Calculated properties

When the metal with the most spin at an O vacancy (charge +1) in a-InGaZnO4 is calculated with r²SCAN (remark: not checked against measurements; a learned potential made the glass; the isotropic part lacks core polarization; such forms are almost never the stable ones; some sites may ionize in a larger cell), the isotropic ⁶⁷Zn hyperfine coupling (mean over 4 sites where that is Zn) is 431 MHz, the isotropic ⁶⁷Zn hyperfine coupling (lowest of 4 sites where that is Zn) is 310 MHz, the isotropic ⁶⁷Zn hyperfine coupling (highest of 4 sites where that is Zn) is 721 MHz and the scatter (1σ) of the isotropic ⁶⁷Zn hyperfine coupling (over 4 sites where that is Zn) is 194 MHz.
When the reaction O-[C4H12NSi]* + Ru(EtCp)2 → O-Ru(EtCp)* + [C4H12NSi]EtCp (Ru(EtCp)2 = bis(ethylcyclopentadienyl)ruthenium) at a full inhibitor layer of bis(dimethylamino)dimethylsilane (bound by SiMe2(NMe2)2 + H* → SiC4H12N* + C2H7N; 2.1 per nm²), less one molecule per cell, on a-SiO2 with a surface OH coverage of 4.1 per nm² (1.45 nm² periodic slab, gas held at 10 Pa) is calculated with transition-state theory on optB88-vdW//r²SCAN+rVV10 (remark: not checked against measurements; a higher saddle may lie on the way; an unconfirmed saddle; one patch of a glass that a learned potential made; the reference layer relaxed to a lower form; the slab has a lower form; with estimated vibrations), the log10 of the first-order rate constant for reaction of the adsorbed species, in s⁻¹, at 250 °C is -26.7.
When the gas-phase dissociative electron attachment e⁻ + ZnMe(NiPr2) → ZnMe⁻ + NiPr2 is calculated with PBE0-D3(BJ)//ωB97X-D3(BJ) (remark: not checked against measurements), the 0 K thermochemical threshold energy is 2.20 eV.
We ran r²SCAN+rVV10 on polar Pca2₁ ZrO2 with cation-site Ga and anion-site F fractions of 3.12% and 1.56% respectively (zero stress, one Zr31GaO63F SQS supercell, coherent switching, oxygen moving across the cation planes, Pbcm pathway) and found that its average anion displacement relative to the cations is 0.726 Å and its effective charge per anion over the polarisation reversal path is -1.99 e.
When the Co⁺ + OAc⁻ ion-pair channel in electron collisions with gas-phase Co(OAc) is calculated with CCSD(T)//ωB97X-D3(BJ) (remark: not checked against measurements; spin-contaminated), the 0 K thermochemical threshold energy is 8.18 eV.
We ran ωB97M-V//ωB97X-D3(BJ) on the gas-phase dissociative ionization e⁻ + C2HF5 → C2F5⁺ + H + 2 e⁻ (parent molecule: pentafluoroethane) and found that its 0 K thermochemical threshold energy is 13.51 eV.
We ran rev-vdW-DF2//r²SCAN+rVV10 on the reaction Ge2H6(g) → GeH3* + GeH3* (dissociative adsorption) at two neighbouring rebonded atoms at a step's foot (bare Si and bare Si) on otherwise hydrogen-terminated Si(001) 2x1 surface with rebonded SB-type steps (surface cell area 4.73 nm²) (remark: r2SCAN+rVV10 missed its lab check on barriers) and found that its energy barrier measured from the adsorbed state is 0.40 eV, its apparent activation energy (TS relative to the separated reactants) is -0.24 eV and its overall energy barrier (largest rise from any state to a later one) is 0.40 eV.
When H interstitial in amorphous In-Zn-O (In:Zn = 1:3) (charge +1 (hydroxyl), O–Zn bond lengths 1.97, 2.07 and 2.15 Å, H to next O 1.67 Å) is calculated with r²SCAN (remark: a learned potential made the glass; this method's wavenumbers just missed their lab check), the harmonic O–H stretch wavenumber is 2916 cm⁻¹, the R_O-H is 1.006 Å and the Bader net charge on hydrogen is 0.62 e.
When Mn at the coincidence interface of Cu(111) with N-terminated WC-type TaN(0001) (one solute atom per 0.66 nm², matched at 4:3 surface cells, rotated by 30°, TaN strained by -0.6% and -0.6%) is calculated with PBEsol (remark: the same calculation in r2SCAN missed its lab check; an idealized interface, with no sites tried inside the TaN; the fracture surfaces are metastable), the Rice-Wang change in cleavage work per impurity atom (negative when embrittling), impurity left on the TaN side of the cleaved interface is -0.60 eV.
When wurtzite AlN doped with 8.33% Sc on the cation sites ((0001) film, +3% epitaxial strain, one Al44Sc4N48 SQS supercell) is calculated with r²SCAN+rVV10, the mean net Bader charge of Al is 2.50 e, the mean net Bader charge of Sc is 1.91 e and the mean net Bader charge of N is -2.44 e.
When one H2 molecule in Si4O5N2 (amorphous) (most stable site in a single supercell, center 2.76 Å from the nearest unperturbed host atom, shortest guest–host distance d(H–O) = 2.45 Å, static) is calculated with r²SCAN+rVV10 (remark: a learned potential made the glass), the atoms-in-molecules (AIM) net molecular charge is 0.00 e, the molecular bond length is 0.747 Å, the largest shift in position of a host atom is 0.03 Å and the strain energy stored in the glass is 0.00 eV.
We ran r²SCAN+rVV10 on a free-standing (11-20) film of 6 cation layers cut from α (corundum, R-3c) Al2O3 (indexed on a 4.8 × 4.8 × 13.0 Å cell, with 2 NH3 taken up on each face per 36 Å² cell) (remark: not checked against measurements; sensitive to the arrangement of H; the k-mesh can miss a band edge) and found that its electron affinity from the bulk CBM, averaged over both surfaces is -1.67 eV.
We ran CCSD(T)//ωB97X-D3(BJ) on gaseous GaCl(PH3) (name: chloro(phosphine)gallium) (remark: not checked against measurements) and found that its VIE is 9.24 eV, its AIE is 8.36 eV, its vertical electron affinity is 0.07 eV, its electron affinity E(optimized neutral) − E(optimized anion) is 0.18 eV and its vertical detachment energy of the anion is 0.35 eV.
We ran a collision-limit estimate on ωB97M(2)//PBE0-D3(BJ) on the gas-phase reaction ZrH2 → ZrH + H (remark: not checked against measurements; a ground state's spin is unsure; spin-orbit coupling is treated only roughly) and found that its common logarithm of an upper bound on the high-pressure-limit rate constant in s⁻¹ at 200 °C is -17.5, its common logarithm of an upper bound on the high-pressure-limit rate constant in s⁻¹ at 300 °C is -11.7 and its common logarithm of an upper bound on the high-pressure-limit rate constant in s⁻¹ at 400 °C is -7.7.
When the etch step *IrCl2 + *Cl → IrCl3(g) (the Ir is an adatom, and takes Cl from the terrace) on Ir(111) with 5.9 Cl/nm² on the terrace (surface unit cell of 1.02 nm²) is calculated with rev-vdW-DF2//r²SCAN+rVV10 (remark: not checked against measurements), the activation energy barrier is 0.24 eV and the barrier for the reverse step, starting from the adsorbed products is 0.50 eV.
When an In atom (bonded to 6 O at 2.14 to 2.32 Å) in amorphous InZnO_x (In/Zn = 1/1) (melt-quench model no. 4, without defects) is calculated with r²SCAN with semicore states (remark: such values missed their lab check, which had only other elements; a learned potential made the glass), the C_Q (e²qQ/h) of ¹¹⁵In is -107 MHz.